Calculated properties

Calculations on the threading screw (c-type) dislocation in InN (P63mc) (Burgers vector [0001], line along [0001], core structure: double 6 ring, with its middle columns unbonded, dipole array with cores 21 Å apart) with r²SCAN (remark: not checked against measurements; the cell has little or no gap, so it may not be converged) yield a shortest In-N bond (at the core) of 2.04 Å and a longest In-N bond (at the core) of 2.40 Å.